formula & space group & case & theory & remark & density of electronic states g(E) within roughly 0.4 eV on either side of the Fermi level [states/eV per atom] \\
\hline
tetragonal LaCuSb₂O₇Cl & P4/mmm, #123 & pressure: 12 GPa & DFT (PBEsol) & doubtful: the average over energy may be far from the value at the Fermi level itself, and can even change the other way & 0.317 \\